## gaseous SiCl3(NEtMe)⁻, doublet, anion of: trichloro(ethylmethylamino)silane
ωB97X-D3(BJ) results
shortest center-to-ligand Si-Cl distance: 2.125 Å
maximum centre-to-ligand Si–Cl distance: 2.296 Å
Si–N distance: 1.736 Å
smallest ∠(Cl–Si–Cl): 96 degrees
largest ∠Cl–Si–Cl: 156 degrees
smallest angle between Si–Cl and Si–N bonds at the same Si atom: 97 degrees

## gaseous SiCl2(OiPr), name: dichloro(isopropoxo)silicon
ωB97X-D3(BJ) results
shortest center-to-ligand Si-Cl distance: 2.046 Å
maximum centre-to-ligand Si–Cl distance: 2.063 Å
Si–O distance: 1.623 Å
bond angle ∠(Cl–Si–Cl): 109 degrees
smallest angle between Si–Cl and Si–O bonds at the same Si atom: 107 degrees
largest Cl–Si–O bond angle: 110 degrees